DFT results

According to ωB97X-D3(BJ), gaseous TiCl3(OAc) (name: (acetato)trichlorotitanium) has a minimum center–ligand bond length r(Ti–Cl) of 2.167 Å, a largest Ti–Cl separation between centre and ligand of 2.184 Å, a minimum center–ligand bond length r(Ti–O) of 1.992 Å, a largest Ti–O separation between centre and ligand of 2.109 Å, a narrowest Cl–Ti–Cl angle of 102 ° and a largest angle subtended at Ti by two Cl atoms of 113 °.
At the PBE0-D3(BJ) level, gaseous TiCl3(NHtBu) shows a closest Ti-Cl separation between the central atom and its ligands of 2.188 Å, a longest Ti–Cl coordination distance at the Ti center of 2.200 Å, a coordination bond length Ti-N, central atom to ligand of 1.828 Å, an IAO charge on the central Ti of 1.24 e and an atoms-in-molecules (AIM) charge of the central Ti atom of 2.08 e.
At the ωB97X-D3(BJ) level, gaseous TiCl3(OAc)⁻ (doublet, anion of: (acetato)trichlorotitanium) shows a minimum center–ligand bond length r(Ti–Cl) of 2.296 Å, a largest Ti–Cl separation between centre and ligand of 2.309 Å, a minimum center–ligand bond length r(Ti–O) of 2.064 Å, a largest Ti–O separation between centre and ligand of 2.234 Å, a narrowest Cl–Ti–Cl angle of 105 ° and a largest angle subtended at Ti by two Cl atoms of 111 °.
At the PBE0-D3(BJ) level, gaseous TiCl3(SH) shows a closest Ti-Cl separation between the central atom and its ligands of 2.162 Å, a longest Ti–Cl coordination distance at the Ti center of 2.173 Å, a coordination bond length Ti-S, central atom to ligand of 2.254 Å, an IAO charge on the central Ti of 1.15 e and an atoms-in-molecules (AIM) charge of the central Ti atom of 2.01 e.
At the ωB97X-D3(BJ) level, gaseous TiCl3(NEtMe) (name: trichloro(ethylmethylamido)titanium) shows a minimum center–ligand bond length r(Ti–Cl) of 2.185 Å, a largest Ti–Cl separation between centre and ligand of 2.205 Å, a R_Ti–N of 1.809 Å, a narrowest Cl–Ti–Cl angle of 110 °, a largest angle subtended at Ti by two Cl atoms of 112 ° and a smallest Cl–Ti–N valence angle of 107 °.